{"compound": "Ti(SeO3)2", "space_group": "Pa-3", "method": "a fit to the RPA's screening (on r²SCAN's bands)", "range-separation parameter of the model dielectric function [Å⁻¹]": 1.26}
{"compound": "SrO2", "space_group": "No. 62", "method": "a fit to the RPA's screening (on r²SCAN's bands)", "range-separation parameter of the model dielectric function [Å⁻¹]": 1.41}
{"compound": "1T-ZrSe2", "space_group": "No. 164", "method": "a fit to the RPA's screening (on r²SCAN's bands)", "range-separation parameter of the model dielectric function [Å⁻¹]": 1.22}
{"compound": "TlSmS2", "space_group": "No. 166", "method": "a fit to the RPA's screening (on r²SCAN's bands)", "range-separation parameter of the model dielectric function [Å⁻¹]": 1.22}
{"compound": "SbTeI", "space_group": "No. 156", "method": "a fit to the RPA's screening (on r²SCAN's bands)", "range-separation parameter of the model dielectric function [Å⁻¹]": 1.14}
{"compound": "TlICl", "space_group": "No. 14", "method": "a fit to the RPA's screening (on r²SCAN's bands)", "range-separation parameter of the model dielectric function [Å⁻¹]": 1.13}
{"compound": "HgICl", "space_group": "No. 24", "method": "a fit to the RPA's screening (on r²SCAN's bands)", "range-separation parameter of the model dielectric function [Å⁻¹]": 1.17}
{"compound": "LiCu3S2", "space_group": "No. 115", "method": "a fit to the RPA's screening (on r²SCAN's bands)", "range-separation parameter of the model dielectric function [Å⁻¹]": 1.33}
{"compound": "Sn3AsBr3", "space_group": "No. 160", "method": "a fit to the RPA's screening (on r²SCAN's bands)", "range-separation parameter of the model dielectric function [Å⁻¹]": 1.11}
{"compound": "NaAlTe2", "space_group": "No. 33", "method": "a fit to the RPA's screening (on r²SCAN's bands)", "range-separation parameter of the model dielectric function [Å⁻¹]": 1.10}
{"compound": "bismoclite (BiOCl)", "space_group": "No. 129", "method": "a fit to the RPA's screening (on r²SCAN's bands)", "range-separation parameter of the model dielectric function [Å⁻¹]": 1.30}
{"compound": "SrCa2N2", "space_group": "P-3m1", "method": "a fit to the RPA's screening (on r²SCAN's bands)", "range-separation parameter of the model dielectric function [Å⁻¹]": 1.30}
{"compound": "Cs4BaI6", "space_group": "No. 139", "method": "a fit to the RPA's screening (on r²SCAN's bands)", "range-separation parameter of the model dielectric function [Å⁻¹]": 1.16}
{"compound": "CaAl2P2", "space_group": "No. 194", "method": "a fit to the RPA's screening (on r²SCAN's bands)", "range-separation parameter of the model dielectric function [Å⁻¹]": 1.21}
{"compound": "SbPI6", "space_group": "R3", "method": "a fit to the RPA's screening (on r²SCAN's bands)", "range-separation parameter of the model dielectric function [Å⁻¹]": 1.13}
{"compound": "CaInBr3", "space_group": "No. 63", "method": "a fit to the RPA's screening (on r²SCAN's bands)", "range-separation parameter of the model dielectric function [Å⁻¹]": 1.17}
{"compound": "Ge2P2S6", "space_group": "No. 7", "method": "a fit to the RPA's screening (on r²SCAN's bands)", "range-separation parameter of the model dielectric function [Å⁻¹]": 1.24}
{"compound": "NaSH", "space_group": "No. 160", "method": "a fit to the RPA's screening (on r²SCAN's bands)", "range-separation parameter of the model dielectric function [Å⁻¹]": 1.19}
{"compound": "CdGaSbS4", "space_group": "No. 82", "method": "a fit to the RPA's screening (on r²SCAN's bands)", "range-separation parameter of the model dielectric function [Å⁻¹]": 1.22}
{"compound": "NaDyTi2O6", "space_group": "Pmc21", "method": "a fit to the RPA's screening (on r²SCAN's bands)", "range-separation parameter of the model dielectric function [Å⁻¹]": 1.41}
{"compound": "KSnP", "space_group": "P3m1", "method": "a fit to the RPA's screening (on r²SCAN's bands)", "range-separation parameter of the model dielectric function [Å⁻¹]": 1.14}
{"compound": "w-BAs", "method": "a fit to the RPA's screening (on r²SCAN's bands)", "range-separation parameter of the model dielectric function [Å⁻¹]": 1.36}
{"compound": "CaSnN2", "space_group": "No. 166", "method": "a fit to the RPA's screening (on r²SCAN's bands)", "range-separation parameter of the model dielectric function [Å⁻¹]": 1.43}
{"compound": "PbICl3", "space_group": "C2/m", "method": "a fit to the RPA's screening (on r²SCAN's bands)", "range-separation parameter of the model dielectric function [Å⁻¹]": 1.18}